DFT results

* cubic CdS(110) covered by LaCuOS(102): r2SCAN+rVV10 ideal work of separation 0.844 J/m², shortest interfacial contact distance 2.25 angstrom, interfacial dipole energy -1.21 eV
* MgS(100) covered by monoclinic MoTe2(001): r2SCAN+rVV10 shortest interfacial contact distance 3.52 angstrom, interfacial dipole energy -0.00950 eV